Simulation summary

Within DFT (r2SCAN), the (2 1 1) surface of vanadium disulfide (VS2) [#119] is found to have a γ_surf of 0.33 J m-2.

YCrO4F [#12] was studied in DFT (r2SCAN), where its net magnetization equals 0.00 μ_B/atom.

Within DFT (r2SCAN), the (100) surface of InTaO3 [Fd-3m] is found to have a γ_surf of 0.97 J m-2.

Within DFT (r2SCAN), Tm3O4F [R-3m] (temperature: 300) is found to have a lattice thermal conductivity along the c axis at 300 K (BTE, r2SCAN) of 2.59 W m-1 K-1.

Within DFT (r2SCAN), ordered Mg0.5Hg0.5S (0 0 1) [#115] is found to have an IP of 6.30 eV.

Within r2SCAN+rVV10, LiAlSi3As4 [#26] is found to have a ρ_calc of 3.49 g cm⁻³, a decomposition energy (negative if stable) of 53 meV per atom and a cohesive energy per atom of 3.84 eV per atom.

BeCo2O4 [Fd-3m] (temperature: 300, mass of: Be, mass: 24.3) was studied in Boltzmann equation in the hybrid HSE06, with Be's mass set to 24.3, where its proportion of lattice thermal conductivity due to interband phonon tunnelling at 300 K (Boltzmann transport, HSE06, modified mass for one element) equals 0.84 %, its HSE06-BTE ratio of four-phonon to total scattering for heat-conducting modes at T = 300 K, with the mass of one atomic species altered equals 2.1 %, its median mean free path for heat conduction at 300 K from the phonon Boltzmann equation with HSE06 and a modified mass for one element equals 155.4 nm, its a-axis lattice thermal conductivity at 300 K (BTE, HSE06, atomic mass of one element modified) equals 64.23 W m-1 K-1, its BTE-calculated LTC along the b axis at 300 K using the HSE06 hybrid functional with one element assigned a different mass equals 64.23 W m-1 K-1 and its κ_lat,c (300 K, BTE, HSE06, mass substitution on one element) equals 64.23 W m-1 K-1.

Be2VN3 [#9] was studied in DFT (r2SCAN), where its volume equals 8.6 Å3/atom.

Within r2SCAN+U, NiPdO2 [#47] is found to have a volume of 11.1 Å3/atom.

ordered InSe0.25S0.75 [#9] was studied in r2SCAN+rVV10, where its net magnetization equals 0.00 μ_B/atom.

LiZnInP2 [#115] (temperature: 300) was studied in DFT (r2SCAN), where its lattice thermal conductivity along the c axis at 300 K (BTE, r2SCAN) equals 6.86 W m-1 K-1.

Within DFT (r2SCAN), KHg2 (1 2 1) [#74] (remark: perhaps lowered by a distortion) is found to have a γ_surf of 0.24 J m-2.